monoclinic copper germanium sulfide, applied [001]–[010] shear of +1.12%; r2SCAN meta-GGA; strain energy per atom: 0.284 meV atom⁻¹; shear stress component: 0.439 GPa